- Cs3ZnH5 (I4/mcm, no. 140): r²SCAN shear modulus 8.8 GPa, Young's modulus 21.7 GPa, Poisson ratio 0.23, density 3.75 g/cm³, hydrostatic bulk modulus 13.4 GPa, universal anisotropy index 0.19
- ZrTa2Mo (Immm, no. 71): r²SCAN (remark: metallic, and in good metals electrons carry most of the heat) bulk over shear modulus 2.59, longitudinal sound speed 4.61 km/s, transverse sound speed 2.33 km/s, mean sound speed 2.61 km/s, Debye temperature 294 K, minimum lattice thermal conductivity 0.74 W/(m K)
- Sc3Ru2Ga4 (C2/m, no. 12): r²SCAN colour CIELAB (L*) 77, colour CIELAB (a*) 2, colour CIELAB (b*) 2, colour CIELAB (C*) 3
- NbNi14Sn (P4/mmm): r²SCAN resistivity times mean free path along worst axis 18.0 ×10⁻¹⁶ Ω m², spin polarisation of current 28 %